Formula & Symmetry & Functional & Result \\
\hline
LiCd$_2$AlO$_4$ & #82 & r2SCANh & calculated smallest direct gap 2.93 eV; ρ$_{calc}$ 5.29 g/cm3; energy above the convex hull of competing phases 78 meV per atom \\
FePdF$_5$ & #15 & HSE & calculated smallest direct gap 3.41 eV \\